Computed values

crystal; space group; theory; modulus of rigidity (G) [GPa]; Young modulus [GPa]
BiAuO3; Pnma; r2SCAN+rVV10; 30; 79